| formula | case | theory | normal translational energy E$_{n}$ of S at time 9.41 fs [eV] | normal translational energy E$_{n}$ of S at time 20.47 fs [eV] | normal translational energy E$_{n}$ of S at time 34.8 fs [eV] | normal translational energy E$_{n}$ of S at time 50.97 fs [eV] | normal translational energy E$_{n}$ of S at time 75.64 fs [eV] | normal translational energy E$_{n}$ of S at time 109.61 fs [eV] |
|---|---|---|---|---|---|---|---|---|
| copper (110) (clean starting surface, added sulfur coverage 5.6 nm⁻²) | recoil ejection of S from the surface, outermost S atom with 5 S-Cu bonds to the surface, 5.351 eV recoil along the outward surface normal, 0.72 nm² cell, 0 K, single trajectory | r2SCAN molecular dynamics | 4.62 | 3.08 | 1.59 | 0.95 | 0.51 | 0.30 |